{"formula": "Ge", "sg": "Fd-3m", "case": "interstitial He at the 90° Shockley partial, Burgers vector 1/6⟨112⟩, line along ⟨110⟩, glide plane (111), core structure: glide set, with the single-period reconstruction, one defect per 16.1 Å of line", "xc": "r2SCAN meta-GGA", "He nearest-neighbour distance at the dislocation core (q = 0) [Å]": 2.60, "net atomic charge of He at the dislocation core from Löwdin population analysis, charge state 0 [e]": 0.04, "distance from the dislocation core center to the most stable site, q = 0 [Å]": 1.0, "excess Voronoi cell volume in the defect-free core at its preferred segregation site (charge state 0) [%]": 2.7}